The etch step (*N)2(*NH)SiF + HF(g) → (*N)(*NH)SiF2 + *NH (HF breaking the Si-N back bond (to *N)) on (0001) face of beta-Si$_{3}$N$_{4}$ carrying 6.0 OH and 6.0 NH groups per square nanometer (1.50 nm² surface cell) was studied in r²SCAN+rVV10 (remark: this method missed its lab check on barriers; a higher saddle may lie on the way; the saddle may be that of another motion; the surface is metastable, as it has a lower form), where its barrier height ΔE‡ above the adsorbed pre-reaction complex equals 1.27 eV.

Within HSE06-D3(BJ)//r²SCAN+rVV10 with a ωB97M-V cluster correction, the etch step (*O)2SiF2 + CF3(g) → (*O)SiF2• + *OCF3 (CF3• breaking the Si-O back bond, from the O side) on amorphous SiO2 with 4.1 F per nm² (at a site with one Si that starts bonded to F at 1.56, F at 1.58, O at 1.60 and O at 1.61 Å, whose 1.61 Å bond breaks, 1.45 nm² cell) (remark: r2SCAN+rVV10 missed its lab check on barriers; a lower path may exist; one patch of a glass that a learned potential made; one site of one small amorphous model; semilocal DFT tends to lower or remove radicals' barriers; the surface is metastable, as it has a lower form) is found to have a barrier height ΔE‡ above the adsorbed pre-reaction complex of 2.73 eV, a ΔE‡ measured from the separated reactants of 2.52 eV, a ΔE‡_rev of 0.65 eV and a largest energy rise from any state to a later one on the reaction profile (overall barrier) of 2.73 eV.